First-principles data

Task: estimate the DFT-PBEsol result for ZrSc$_{3}$InGa (P3m1, no. 156) (remark: doubtful: it includes the strain energy of another functional's geometry).
Answer: ΔH$_{mix}$ relative to Sc$_{4}$InGa (P$\bar{6}$m2) and Zr$_{4}$InGa (P$\bar{6}$m2) 8.273 meV atom⁻¹